Calculated properties

HSE06@PBE predicts that SnGeSb4S8 [Cm] (on the lattice of SnGeSb4Se8) has a calculated smallest direct gap of 1.221 eV. GGA-PBE gives ZrTaCN [P3m1] (-0.5% equibiaxial strain in (0001)) a lattice constant a of 3.126 Å, a lattice constant c of 5.487 Å, a density of 10.66 g/cm³, a mean distance to the nearest neighbour of 2.238 Å, a shortest distance from Zr to its first shell of neighbours of 2.283 Å and a longest distance from Zr to its first shell of neighbours of 2.326 Å. r2SCAN meta-GGA gives LiLaBi$_{2}$ [P4/nmm] (under uniaxial strain of -1.5% in the [110] direction) a uniaxial stress, positive in tension of -1.594 GPa. GGA-PBE predicts that MoN [P6$_{3}$/mmc] (-0.8% equibiaxial strain in (10$\bar{1}$0)) has a lattice constant c of 11.31 Å, a density of 9.145 g/cm³, a mean distance to the nearest neighbour of 2.154 Å, a shortest distance from Mo to its first shell of neighbours of 2.139 Å, a longest distance from Mo to its first shell of neighbours of 2.205 Å and a strain normal to the (10-10) plane of 0.551 %. In experiments on unstrained MoN (hexagonal), the density is 9.2 g/cm³ (298 K). optB88-vdW gives KNbCl$_{6}$ [I$\bar{4}$m2] an energy of formation of -1.75 eV per atom. GGA-PBEsol gives PtPdTe$_{2}$Se$_{2}$ [P3m1] (under uniaxial strain of +2% in the [11$\bar{2}$0] direction) a volume of 21.8 Å³ per atom. PET-OMAD-S (machine-learned potential) gives orthorhombic CuSe (ε$_{biax}$ = +1.6% in the (001) plane, all other strains zero) an energy relative to the unstrained cell of 5.940 meV/atom and a mean in-plane stress, positive in tension of 3.012 GPa. r2SCAN meta-GGA predicts that WGeO$_{4}$ [P2$_{1}$3] (remark: doubtful) has an energy relative to the Pnna structure of 57.15 meV/atom. MACE-MPA-0 (machine-learned potential) gives Ti$_{3}$Rh$_{5}$ [Pbam] (+3.38% shear, axes [100] and [001]) an energy relative to the unstrained cell of 4.611 meV/atom and a shear stress of 2.966 GPa. GGA-PBEsol predicts that Li6MgI8 [Fm-3m] has a density of 4.361 g/cm³, a mean distance to the nearest neighbour of 2.932 Å, a lattice constant a of 11.81 Å and a mean distance from the I site to its first shell of neighbours of 2.946 Å. GGA-PBE gives ZrHfSi$_{2}$ [Pmmn] (in the ZrTiSi$_{2}$ lattice) a density of states within about 0.2 eV of the Fermi level of 0.406 states/eV per atom. rev-vdW-DF2 gives MnFeSe$_{2}$ [P$\bar{4}$m2] (-1.2% equibiaxial strain in (001)) a volume of 17.8 Å³ per atom. GGA-PBEsol predicts that Sr$_{2}$MgGe$_{2}$O$_{7}$ [P$\bar{4}$2$_{1}$m] (+1% [001] uniaxial strain, lateral dimensions fixed) has a calculated band gap of 3.61 eV. DFT-LDA gives TiVO$_{4}$ [I$\bar{4}$m2] (+2.4% equibiaxial strain in (001)) a net moment of 0.14 μB per atom. GGA-PBE gives a sheet of Ti2Si2S4TeSe3 a mean distance to the nearest neighbour of 2.414 Å, a height between the outermost atoms of 3.173 Å, a lattice constant a of 6.774 Å, a lattice constant b of 12.45 Å and a mean distance from the Ti site to its 6 nearest neighbours of 2.539 Å. PET-OMat-S (machine-learned potential) predicts that TaNbRu$_{6}$ [P4/mmm] (+1.5% equibiaxial strain in (100)) has an energy relative to the unstrained cell of 6.096 meV/atom and a mean in-plane stress, positive in tension of 4.304 GPa.